Calculated properties

Measurements on the interface of InP with InAs find a conduction band offset of 0.5 eV (InP's edge is the higher). Within r²SCAN+rVV10 with HSE06 band edges, a F-43m InAs (110)/F-43m InP (110) junction is found to have a valence band lineup (InAs measured from InP) of 0.455 eV and a conduction band lineup (InAs measured from InP) of -0.636 eV.

Within r²SCAN+rVV10 with HSE06 band edges, I4/mmm Ca4Bi2O(001) on P2/c ScTaO4(11-1) is found to have a valence band lineup (Ca4Bi2O measured from ScTaO4) of 4.71 eV and a conduction band lineup (Ca4Bi2O measured from ScTaO4) of -0.162 eV.

P-4m2 InGaP2(001) [zincblende (100)] on P-3m1 CaZn2As2(10-11) was studied in r²SCAN+rVV10 with HSE06 band edges, where its valence band lineup (InGaP2 measured from CaZn2As2) equals -0.659 eV and its conduction band lineup (InGaP2 measured from CaZn2As2) equals -0.0925 eV.

Within r²SCAN+rVV10 with HSE06 band edges, a Cmcm SnSe (010)/C2/m Ga2O3 (100) junction is found to have a valence band lineup (SnSe measured from Ga2O3) of 3.09 eV and a conduction band lineup (SnSe measured from Ga2O3) of -0.590 eV.

Within r²SCAN+rVV10 with HSE06 band edges, a P41212 TeO2 (101)/P42/mnm SnO2 (101) junction, coincidence cell 2 is found to have a valence band lineup (TeO2 measured from SnO2) of 0.611 eV and a conduction band lineup (TeO2 measured from SnO2) of 1.88 eV.

Within r²SCAN+rVV10 with HSE06 band edges, a Fm-3m CsF (110)/Ia-3 Lu2O3 (110) junction is found to have a valence band lineup (CsF measured from Lu2O3) of -2.38 eV and a conduction band lineup (CsF measured from Lu2O3) of -0.746 eV.

Within r²SCAN+rVV10 with HSE06 band edges, a P63mc MgTe (10-10)/Pca21 HfO2 (100) junction is found to have a valence band lineup (MgTe measured from HfO2) of 3.33 eV and a conduction band lineup (MgTe measured from HfO2) of 0.399 eV.

a P-421m BaS3 (100)/P4/nmm Ba2OTe (001) junction, coincidence cell 2 was studied in r²SCAN+rVV10 with HSE06 band edges, where its valence band lineup (BaS3 measured from Ba2OTe) equals -1.04 eV and its conduction band lineup (BaS3 measured from Ba2OTe) equals -1.00 eV.

a Fm-3m BaF2 (111)/Fm-3m Mg2Si (111) junction was studied in r²SCAN+rVV10 with HSE06 band edges, where its valence band lineup (BaF2 measured from Mg2Si) equals -7.10 eV and its conduction band lineup (BaF2 measured from Mg2Si) equals 1.20 eV.

a P-3m1 Ge2Sb2Te5 (0001)/R3m MoS2 (0001) junction was studied in r²SCAN+rVV10 with HSE06 band edges, where its valence band lineup (Ge2Sb2Te5 measured from MoS2) equals 0.919 eV and its conduction band lineup (Ge2Sb2Te5 measured from MoS2) equals -0.159 eV.

a P42/mnm TiO2 (101)/P-31m SrSb2O6 (11-20) junction was studied in r²SCAN+rVV10 with HSE06 band edges, where its valence band lineup (TiO2 measured from SrSb2O6) equals 2.03 eV and its conduction band lineup (TiO2 measured from SrSb2O6) equals 0.554 eV.

Within r²SCAN+rVV10 with HSE06 band edges, a R-3m KNdTe2 (10-11)/P63/mmc BN (0001) junction, coincidence cell 2 (remark: 4f levels left out) is found to have a valence band lineup (KNdTe2 measured from BN) of 2.21 eV and a conduction band lineup (KNdTe2 measured from BN) of -1.72 eV.

Within r²SCAN+rVV10 with HSE06 band edges, C2/c LiTa3O8(110) on Fm-3m KI(100) is found to have a valence band lineup (LiTa3O8 measured from KI) of -1.56 eV and a conduction band lineup (LiTa3O8 measured from KI) of -1.37 eV.

an I-42d CuAlS2 (110)/Ia-3 Y2O3 (110) junction was studied in r²SCAN+rVV10 with HSE06 band edges, where its valence band lineup (CuAlS2 measured from Y2O3) equals 2.89 eV and its conduction band lineup (CuAlS2 measured from Y2O3) equals 0.344 eV.

Fm-3m CaO(100) on R3m GeTe(11-20), fit 2 was studied in r²SCAN+rVV10 with HSE06 band edges, where its valence band lineup (CaO measured from GeTe) equals -1.94 eV and its conduction band lineup (CaO measured from GeTe) equals 2.67 eV.

an Imma SiB3 (010)/F-43m AlSb (110) junction was studied in r²SCAN+rVV10 with HSE06 band edges, where its valence band lineup (SiB3 measured from AlSb) equals -0.671 eV and its conduction band lineup (SiB3 measured from AlSb) equals -0.0363 eV.

a Pnnm OsP2 (001)/Pnma LaYO3 (110) junction was studied in r²SCAN+rVV10 with HSE06 band edges, where its valence band lineup (OsP2 measured from LaYO3) equals 2.28 eV and its conduction band lineup (OsP2 measured from LaYO3) equals -2.70 eV.

a R-3m B (10-11)/P63/mmc BN (0001) junction was studied in r²SCAN+rVV10 with HSE06 band edges, where its valence band lineup (B measured from BN) equals 2.37 eV and its conduction band lineup (B measured from BN) equals -1.10 eV.

a P4/nmm PrSF (001)/P63/mmc WSe2 (0001) junction was studied in r²SCAN+rVV10 with HSE06 band edges (remark: 4f levels left out), where its valence band lineup (PrSF measured from WSe2) equals -1.77 eV and its conduction band lineup (PrSF measured from WSe2) equals -1.10 eV.

a Fm-3m MgSe (100)/I41/a BaWO4 (001) junction was studied in r²SCAN+rVV10 with HSE06 band edges, where its valence band lineup (MgSe measured from BaWO4) equals 3.48 eV and its conduction band lineup (MgSe measured from BaWO4) equals -0.203 eV.

Within r²SCAN+rVV10 with HSE06 band edges, Fd-3m CoAl2O4(110) on P-4m2 Si3Ge(112) [diamond structure (110)] is found to have a valence band lineup (CoAl2O4 measured from Si3Ge) of -2.38 eV and a conduction band lineup (CoAl2O4 measured from Si3Ge) of 1.88 eV.

Within r²SCAN+rVV10 with HSE06 band edges, a C2/c Nb2O5 (100)/Cmc21 Zn2PN3 (100) junction is found to have a valence band lineup (Nb2O5 measured from Zn2PN3) of -1.59 eV and a conduction band lineup (Nb2O5 measured from Zn2PN3) of -1.69 eV.

Within r²SCAN+rVV10 with HSE06 band edges, a P63/mmc BN (0001)/P-3m1 CaMg2Sb2 (0001) junction, coincidence cell 2 is found to have a valence band lineup (BN measured from CaMg2Sb2) of -3.79 eV and a conduction band lineup (BN measured from CaMg2Sb2) of 0.557 eV.

a Pnma MoO3 (100)/F-43m GaAs (110) junction was studied in r²SCAN+rVV10 with HSE06 band edges, where its valence band lineup (MoO3 measured from GaAs) equals -3.15 eV and its conduction band lineup (MoO3 measured from GaAs) equals -1.26 eV.